Simulation summary

Calculations on the nitrogen-on-oxygen substitutional defect in InGaZnO₄ (amorphous, 270 K/ps cooling) (at an O site originally bonded to Zn at 1.93 Å, In at 2.06 Å, In at 2.13 Å) with HSE06 (remark: a learned potential made the glass; not checked against measurements, and a related check on crystals missed; one site in one model) yield a ΔE_rxn of O vacancy filling (½N₂ reference, charge 0 → -1, EF = EC, negative when favored) of 1.52 eV and a ΔE_rxn of O vacancy filling (½N₂ reference, charge +2 → -1, EF = EC, negative when favored) of 1.72 eV.